DFT results

Calculations on a Ga atom (bonded to 4 O; 3.72 Å from the defect) at an O vacancy (charge +2; the missing O was bonded to 2 Ga and 2 Zn; nearest metals Ga at 2.1 Å, Zn at 2.2 Å, Zn at 2.3 Å, Ga at 2.3 Å and In at 3.4 Å) in amorphous InGaZnO4 cooled from the melt at 3 K/ps with HSE06 on r2SCAN geometries (remark: such values missed their lab check; a learned potential made the glass) yield a ⁷¹Ga QCC (C_Q) of 18.1 MHz.